{"compound": "Cu", "space_group": "Fm-3m", "system": "cleavage through a sheet of Nb on Cu sites in the (111) plane, 4.52 Nb per nm² or 1 per 4 primitive cells of the plane, neutral cell, cut between atomic planes 2.06 Å apart", "method": "PBEsol on rescaled r2SCAN geometries", "remark": "not checked against measurements; may be of another magnetic state", "change in the rigid work of separation per Nb atom (from the pure crystal's) [eV]": 0.01, "peak traction (in rigid separation, estimated at r2SCAN's peak opening) [GPa]": 23.7, "relative change in the peak traction (from the pure crystal's, estimated at r2SCAN's peak opening) [%]": -0.2}
{"compound": "monoclinic HfO2", "space_group": "P21/c", "system": "nitrogen substitutional on oxygen paired with an aluminum substitutional on hafnium (N_O–Al_Hf), charge-state-specific ground-state geometry", "method": "DD-r2SCAN", "remark": "the supercell may bias an open shell's anisotropy; not checked against measurements", "lowest principal value of the elastic dipole (positive if it expands the crystal) (charge +3, Fermi level at the valence band top) [eV]": -5.9, "middle principal value of the elastic dipole (positive if it expands the crystal) (charge +3, Fermi level at the valence band top) [eV]": 6.0, "highest principal value of the elastic dipole (positive if it expands the crystal) (charge +3, Fermi level at the valence band top) [eV]": 7.6}
{"compound": "Ge–Ba pair (neutral atoms, isolated)", "system": "energetically lowest electronic state obtained", "method": "scalar-relativistic r2SCAN", "highest occupied orbital energy (2.2 Å apart) [eV]": -3.06, "highest occupied orbital energy (2.4 Å apart) [eV]": -2.96, "highest occupied orbital energy (2.6 Å apart) [eV]": -2.69}
{"compound": "alpha-quartz SiO2", "space_group": "P3221", "system": "nitrogen substitutional on oxygen paired with an aluminum substitutional on silicon (N_O–Al_Si), defect charge 0, C1 point symmetry", "method": "r2SCAN meta-GGA", "mean distance from Al to 3 O neighbours (for the defect's Al) [Å]": 1.702, "bond length N-Si (at the defect) [Å]": 1.764, "net spin moment [μB]": 2}